Computed values

Compound & Symmetry & Case & Theory & Remark & Result \\
\hline
NbC & No. 225 & solute Rh atoms, rich limits set by the pure elements or spontaneous vacancies, ignoring other compounds & optB86b-vdW on r2SCAN geometries & the same calculation in r2SCAN missed its lab check; this route is in doubt & Q (V_Nb mechanism, equilibrium, Nb-rich, from the most stable site) 7.73 eV; Q (V_C mechanism, equilibrium, Nb-rich, from the most stable site) 3.55 eV; Q (V_Nb mechanism, equilibrium, C-rich, from the most stable site) 7.61 eV; Q (V_C mechanism, equilibrium, C-rich, from the most stable site) 3.93 eV \\
Nb₂N & No. 162 & solute Sn atoms, rich limits set by the pure elements or spontaneous vacancies, ignoring other compounds & optB86b-vdW on r2SCAN geometries & the same calculation in r2SCAN missed its lab check; this route is in doubt & Q (V_Nb mechanism, equilibrium, Nb-rich, from the most stable site) 5.90 eV; Q (V_Nb mechanism, equilibrium, N-rich, from the most stable site) 4.32 eV \\
NbSi₂ & No. 180 & solute Co atoms, rich limits set by the pure elements or spontaneous vacancies, ignoring other compounds & RPBE on r2SCAN geometries & the same calculation in r2SCAN missed its lab check; this route is in doubt & Q (V_Nb mechanism, equilibrium, Nb-rich, from the most stable site) 9.28 eV; Q (V_Nb mechanism, equilibrium, Si-rich, from the most stable site) 6.21 eV \\
NbN & No. 187 & solute Rh atoms, rich limits set by the pure elements or spontaneous vacancies, ignoring other compounds & PBEsol on r2SCAN geometries & the same calculation in r2SCAN missed its lab check & Q (V_Nb mechanism, equilibrium, Nb-rich, from the most stable site) 5.88 eV; Q (V_Nb mechanism, equilibrium, N-rich, from the most stable site) 3.22 eV \\